First-principles data

## potassium magnesium chloride (KMgCl3) in Pm-3m
PBEsol results
calculated smallest valence-to-conduction band gap at the same k-point: 4.830 eV

## ordered Sn0.5Ge0.25Si0.25 in P-4m2, +3.6% biaxial strain in the (001) plane
PBEsol results
VRH shear modulus G: 33.08 GPa
isotropic Young's modulus in the Voigt–Reuss–Hill (VRH) scheme: 80.38 GPa
C11: 93.17 GPa
C12: 14.59 GPa
C13: 34.19 GPa
C33: 70.95 GPa

## TiWRuC in P63mc
PBEsol results
electrical resistivity at 300 K: 37 uOhm cm

## CaF2 in Fm-3m
r²SCAN0 results
calculated band-gap energy: 10.6 eV
experiment: band gap = 12.0 eV (fluorite)

## ordered In0.5Al0.5P in R-3m, on the lattice of InGaP2
PBE results
near-Fermi-level density of states (DOS, window half-width ≈ 0.2 eV): 0.526 states/eV per atom
average vF: 5.534 10⁵ m/s

## CHfTa in P3m1
PET-MAD-S 1.6 (machine-learned potential) results
remark: doubtful: the cell is unstable against strain in DFT
VRH shear modulus G: 107.3 GPa
isotropic Young's modulus in the Voigt–Reuss–Hill (VRH) scheme: 271.2 GPa
C11: 372.4 GPa
C12: 89.92 GPa
C13: 97.83 GPa
C33: 405.1 GPa

## boron subphosphide (B6P) in R-3m, +1.2% biaxial strain in the (0001) plane
vdW-DF-C09 results
direction-averaged hole mass mh (harmonic mean): 0.725 m0

## Hg3PbF8 in Pm-3m
LDA results
average volume per atom: 14 Å³/atom